formula & symmetry & system & functional & remark & result \\
\hline
Ga$_6$Ni$_2$Ru$_3$Co & I4mm & - & TM & - & density of states within about 0.4 eV of the Fermi level 0.455 states/eV per atom \\
Sn$_2$VS$_6$ & R-3 & isolated sheet, 1 layer thick & BEEF-vdW & - & theoretical band gap 0.0 eV \\
CuAu$_2$Sc$_3$ & P4/mmm & - & DFT-PBEsol & without LO-TO splitting & highest zone-center phonon frequency 229 cm⁻¹ \\
V$_2$CS & P6$_3$/mmc & Cr-on-vanadium substitution, substituted fraction x = 1/16 & DFT-r2SCAN & doubtful & net spin moment of the cell 2.735 μB \\
clinoenstatite-type MgGeO$_3$ & - & Mo-on-Mg substitution (site 2 of 2), x_Mo = 25% & MS-PBEl & doubtful: the moment doesn't fit the electron count, so bands are partly filled on this k-mesh & net spin moment of the cell 2.939 μB; largest spin moment on one atom 2.482 μB \\
Al$_3$AuCa$_3$Ge$_2$ & P31m & neutral Ge-on-Ca antisite defect, 27-atom supercell, referenced to the pure elements & DFT-PBEsol & - & formation energy 2.2 eV \\
ZrHf$_2$Mn$_2$S$_8$ & C2 & - & PET-OMat-S (machine-learned potential) & - & volume 22 Å³ per atom \\
Ge2Si2C & Imm2 & (100) surface, 7.1 Å film & DFT-r2SCAN & doubtful: the cells may differ in a second way, such as a distortion that only some of them made, so their differences needn't come from the stated change & work function 4.5 eV \\
AgNO3 & R-3c & Hg substituting for Ag, 1 in 6 & r2SCAN+D4 & - & theoretical widest gap near the Fermi level 0.933 eV; theoretical gap between filled and empty levels 0.291 eV \\
MnFe$_2$GeN & I4/mcm & - & DFT-PBEsol & not the ground state; doubtful & net magnetic moment 0.2 μB per atom \\
Ba$_5$Ge$_2$Bi & Fmmm & As-on-Ge substitution, substituted fraction x = 1/8 & DFT-HSE06 & - & substitution energy -1.4 eV \\
Nb$_2$CN & P-6m2 & Cl-on-C substitution, substituted fraction x = 1/8 & DFT-r2SCAN & - & density of states within about 0.4 eV of the Fermi level 0.348 states/eV per atom \\
CuAgHgSiS4 & I-4 & - & DFT-r2SCAN & - & formation energy -0.5 eV per atom \\
ordered NbRhAs$_{0.25}$P$_{0.75}$ & Pm & - & DFT-PBEsol & - & volume 14 Å³ per atom \\
ordered Ga$_{0.5}$Al$_{0.5}$Sb & Cm & - & DFT (LDA) & - & mean electron effective mass 0.04 electron masses \\
NiZrSi & Pnma & - & AM05 & doubtful: the average over energy may be far from the value at the Fermi level itself, and can even change the other way & density of states within about 0.4 eV of the Fermi level 0.490 states/eV per atom \\